Calculated properties

SCAN gives Ge_As in rubidium arsenide (P6_3/mmc, #194) (substitution level 1/6) (remark: doubtful) a DOS within ~0.4 eV of E_F of 0.290 states/eV per atom. r2SCAN+D3(BJ)-ATM gives Y_Mg in ordered Mg0.5Zn0.5O (Pmc2_1, #26) (substitution level 1/8) (remark: doubtful) a ΔE_sub of -0.27 eV. r2SCAN0 predicts that YPaO4(1 1 0) (I4_1/amd, #141) (5.7 Å thin film) has a calculated minimum vertical band gap of 5.330 eV. HSE06@PBE gives ordered AlP0.2As0.8(1 0 0) (Imm2, #44) (8.0 Å thin film) an IP of 5.86 eV. AM05 gives a (10-10) film of PdCrSb2 (about 7 Å thick, with Si for the outermost Sb) a DOS within ~0.2 eV of E_F of 0.627 states/eV per atom, a spin polarization near the Fermi level of 5.24 % and a largest local magnetic moment (spin contribution) of 3.362 μ_B. PBEsol gives ScTaRuFe (P4mm, #99) a lowest zone-center optical phonon frequency (negative if imaginary) of 113.4 1/cm. PET-OMAD-S (machine-learned potential) predicts that neutral Al_C (6-fold site) in Al8C3N4 (R-3m, #166) (45-atom simulation cell, with respect to the elemental phases) has a formation energy E_f of 5.76 eV. r²SCAN gives the (010) surface of brookite TiO2 (Pbca) (13.9 Å film) an EA of 5.51 eV. Experiment gives TiO2 (phase not stated) an electron affinity of 4 eV.